DFT results

r2SCAN and r2SCAN+rVV10 predicts that InAlTe₃ in #9 (remark: signs depend on the cell's orientation) has an electronic part of the linear electro-optic coefficient r33 of 10.9 pm/V, an electronic part of the linear electro-optic coefficient r11 of -5.36 pm/V, an electronic part of the linear electro-optic coefficient r62 of 3.65 pm/V, an electronic part of the linear electro-optic coefficient r21 of 3.66 pm/V, an electronic part of the linear electro-optic coefficient r23 of -2.88 pm/V and an electronic part of the linear electro-optic coefficient r42 of -2.61 pm/V. r2SCAN meta-GGA gives Zr2TiPt4Sb4 in I-42m (remark: signs depend on the cell's orientation) an electronic part of the linear electro-optic coefficient r41 of 1.67 pm/V and an electronic part of the linear electro-optic coefficient r63 of 1.61 pm/V. r2SCAN meta-GGA predicts that Cu₃TaSe₂S₂ in #35 (remark: signs depend on the cell's orientation) has an electronic part of the linear electro-optic coefficient r51 of -0.95 pm/V, an electronic part of the linear electro-optic coefficient r13 of -0.93 pm/V, an electronic part of the linear electro-optic coefficient r23 of 0.71 pm/V, an electronic part of the linear electro-optic coefficient r33 of 0.63 pm/V and an electronic part of the linear electro-optic coefficient r42 of 0.71 pm/V. r2SCAN meta-GGA predicts that SnTaV₃O₁₂ in #161 (remark: signs depend on the cell's orientation) has an electronic part of the linear electro-optic coefficient r33 of 0.72 pm/V, an electronic part of the linear electro-optic coefficient r51 of 0.33 pm/V, an electronic part of the linear electro-optic coefficient r13 of 0.31 pm/V and an electronic part of the linear electro-optic coefficient r22 of -0.09 pm/V. r2SCAN and r2SCAN+rVV10 predicts that arsenic pentaselenide in #43 (remark: signs depend on the cell's orientation) has an electronic part of the linear electro-optic coefficient r51 of 2.49 pm/V, an electronic part of the linear electro-optic coefficient r42 of -3.26 pm/V, an electronic part of the linear electro-optic coefficient r23 of -3.23 pm/V, an electronic part of the linear electro-optic coefficient r13 of 2.13 pm/V and an electronic part of the linear electro-optic coefficient r33 of 1.44 pm/V. r2SCAN and r2SCAN+rVV10 predicts that LiReO₂F₄ in #113 (remark: signs depend on the cell's orientation) has an electronic part of the linear electro-optic coefficient r41 of 0.01 pm/V and an electronic part of the linear electro-optic coefficient r63 of 0.01 pm/V. r2SCAN meta-GGA gives monocalcium aluminate in #4 (remark: signs depend on the cell's orientation) an electronic part of the linear electro-optic coefficient r22 of -0.08 pm/V, an electronic part of the linear electro-optic coefficient r12 of 0.02 pm/V, an electronic part of the linear electro-optic coefficient r32 of -0.07 pm/V, an electronic part of the linear electro-optic coefficient r52 of -0.02 pm/V, an electronic part of the linear electro-optic coefficient r41 of -0.02 pm/V and an electronic part of the linear electro-optic coefficient r61 of 0.02 pm/V. r2SCAN and r2SCAN+rVV10 predicts that ordered Mg₀.₂₅Hg₀.₅Cd₀.₂₅S in #121 (remark: signs depend on the cell's orientation) has an electronic part of the linear electro-optic coefficient r41 of -2.82 pm/V and an electronic part of the linear electro-optic coefficient r63 of -2.72 pm/V.